First-principles data

With DFT-PBEsol, we obtain for the La(Sc) defect (14-fold site) in Sc3CAs (Cmcm, No. 63) (La doping level: 16.7%) a D(E) averaged from about 0.4 eV below to about 0.4 eV above EF of 0.789 states/eV per atom.